Computed values

At the PBEsol level, Eu<sub>2</sub>Co<sub>3</sub>RuSi<sub>4</sub> (space group C222, #21) (+2% uniaxial strain along [010]) shows an a of 5.547 angstrom, a length of lattice vector b of 10.07 angstrom, a lattice parameter c of 5.548 angstrom, a crystal density of 7.439 g/cm³, a mean distance to the closest neighbouring atom of 2.422 angstrom and a minimum distance from Ru to its nearest neighbors of 2.323 angstrom.

According to HSE06, β-MnO2 (space group P42/mnm) (+1.5% biaxial strain in the (001) plane) has an a of 4.434 angstrom, a lattice parameter c of 2.831 angstrom, a crystal density of 5.186 g/cm³, a mean distance to the closest neighbouring atom of 1.869 angstrom, a minimum distance from Mn to its nearest neighbors of 1.869 angstrom and a longest Mn bond length in the first coordination shell of 1.915 angstrom. In experiments on unstrained MnO2 (pyrolusite, P42/mnm), the density is 5.026 g/cm³ (specific gravity). In experiments on unstrained MnO2 (β, rutile type, P42/mnm), a = 4.396, c = 2.871 Å.

According to r2SCAN, InGa3PSb3 (space group Amm2) (+1.5% biaxial strain in the (100) plane) has an a of 4.268 angstrom, a length of lattice vector b of 8.699 angstrom, a lattice parameter c of 12.34 angstrom, a crystal density of 5.223 g/cm³, a mean distance to the closest neighbouring atom of 2.557 angstrom and a minimum distance from Sb to its nearest neighbors of 2.630 angstrom.

According to PBEsol, UIr<sub>3</sub>B<sub>2</sub> (space group P6/mmm, #191) (+0.5% uniaxial strain along [0001]) has an a of 5.380 angstrom, a lattice parameter c of 3.158 angstrom, a crystal density of 17.54 g/cm³, a mean distance to the closest neighbouring atom of 2.364 angstrom, a minimum distance from U to its nearest neighbors of 3.106 angstrom and a longest U bond length in the first coordination shell of 3.158 angstrom. Experimentally, unstrained UIr3B2 (CeCo3B2 type, P6/mmm) has a = 5.369, c = 3.181 Å.

According to HSE06, YSeS (space group Cm, #8) has an a of 9.096 angstrom, a length of lattice vector b of 4.377 angstrom, a lattice parameter c of 7.464 angstrom, a crystal density of 4.489 g/cm³, a mean distance to the closest neighbouring atom of 2.593 angstrom and a conventional unit-cell parameter β of 95.44 deg.

According to r2SCAN, MgLa4Ag2Zn (space group R-3m) (+0.5% uniaxial strain along [0001]) has an a of 5.432 angstrom, a lattice parameter c of 26.66 angstrom, a crystal density of 6.294 g/cm³, a mean distance to the closest neighbouring atom of 3.209 angstrom, a minimum distance from Mg to its nearest neighbors of 3.403 angstrom and a longest Mg bond length in the first coordination shell of 3.675 angstrom.

According to PBEsol, Sc<sub>3</sub>CoPt<sub>2</sub> (space group P4/mmm, #123) (-1.5% biaxial strain in the (001) plane) has an a of 3.175 angstrom, a lattice parameter c of 9.713 angstrom, a crystal density of 9.907 g/cm³, a mean distance to the closest neighbouring atom of 2.750 angstrom, a minimum distance from Sc to its nearest neighbors of 2.707 angstrom and a longest Sc bond length in the first coordination shell of 3.343 angstrom.

According to PBEsol, NbMnAl (space group P63/mmc) (spins ferromagnetic) has an a of 4.392 angstrom, a lattice parameter c of 5.262 angstrom, a crystal density of 6.605 g/cm³ and a mean distance to the closest neighbouring atom of 2.568 angstrom.